Task: estimate the GFN1-xTB (tight binding) result for ZrMo2S8 (P-3m1).
Answer: average electron effective mass 1.61 m₀